First-principles data

Formula  Symmetry  Method  Band gap of the bands used, in HSE06 with spin-orbit coupling [eV]
Ga4SbAs3  P-43m  r2SCAN's bands fitted to HSE06's (with spin-orbit coupling)  0.68
tantalum palladium selenide (Ta2Pd3Se8)  Pbam  r2SCAN's bands fitted to HSE06's (with spin-orbit coupling)  1.13